Computed values

- trigonal CdClPSi in P3m1: rev-vdW-DF2 cell parameter a 4.043 angstrom, c lattice constant 13.59 angstrom, density ρ 3.573 g/cc, average nearest-neighbour interatomic distance 2.459 angstrom
- rhombohedral bismuth in R$\bar{3}$m: PBE (remark: doubtful) electronic DOS in a window of about ±0.4 eV centered on the Fermi energy 0.165 states/eV per atom
- cubic Fe$_{2}$Th in Fd$\bar{3}$m, at 9 gigapascals: PBEsol theoretical E$_{gap}$ 0.00 eV
- monoclinic Ge$_{2}$NiPt in P2$_{1}$/m: PBE cell parameter a 5.522 angstrom, b 3.642 angstrom, c lattice constant 6.108 angstrom, density ρ 10.79 g/cc, average nearest-neighbour interatomic distance 2.421 angstrom, lattice angle β of the conventional cell 90.06 °
- monoclinic S$_{3}$SbSc in Cm, at 1 gigapascals: PET-OMat-S+D3(BJ) (machine-learned potential) cell volume per atom 20.2 A^3/atom
- orthorhombic O$_{6}$PbSrZr$_{2}$ in Pmm2, biaxially strained by -0.8% in the (010) plane: PBEsol (remark: doubtful) conduction-band effective mass 1.24 m₀
- BiSbSnTe$_{4}$, 2D sheet, ε$_{biax}$ = +3% in plane: GLLB-SC harmonic mean of the directional hole effective masses 0.509 m₀
- trigonal Al$_{2}$B$_{2}$N$_{3}$P in P3m1: PBE theoretical lowest direct bandgap 1.294 eV
- HfSe$_{2}$Sn$_{2}$Te$_{4}$, 2D sheet: r2SCAN average nearest-neighbour interatomic distance 2.798 angstrom, thickness t measured between outermost atomic centres 3.682 angstrom, cell parameter a 3.870 angstrom, b 21.33 angstrom, mean Hf-site bond distance (CN = 6) 2.816 angstrom
- Ta3Nb2C5 in I4/mmm: revPBE theoretical E$_{gap}$ 0.00 eV
- MoTiSi2 in P-6m2: PBE minimum optical phonon frequency ω$_{min}$ at the Γ point (imaginary modes negative) 171.7 cm-1
- cubic ordered Sr$_{0.5}$Ca$_{0.5}$SnO$_{3}$ in Fm$\bar{3}$m, at 2.5 gigapascals: PBEsol theoretical E$_{gap}$ 1.80 eV
- cubic BaBiNaO$_{6}$Ti in F$\bar{4}$3m, at 12 gigapascals: r2SCAN+D3(BJ)-ATM theoretical E$_{gap}$ 1.87 eV
- trigonal BeSe$_{2}$Zn in P3m1, applied [1$\bar{1}$00]–[0001] shear of +3%: PBEsol average nearest-neighbour interatomic distance 2.281 angstrom, shortest bond length from Zn to its first coordination sphere 2.390 angstrom, distance from Zn to its farthest first-shell neighbor 2.427 angstrom
- monoclinic B$_{3}$Ga$_{2}$N$_{3}$P$_{2}$ in Cm: PBE harmonic mean of the directional hole effective masses 0.366 m₀
- orthorhombic CaNb$_{2}$O$_{6}$Pb in Amm2, -4.5% uniaxial deformation along [100]: PBEsol cell parameter a 3.856 angstrom, b 8.045 angstrom, c lattice constant 8.054 angstrom, density ρ 7.033 g/cc, average nearest-neighbour interatomic distance 2.097 angstrom, shortest bond length from Ca to its first coordination sphere 2.524 angstrom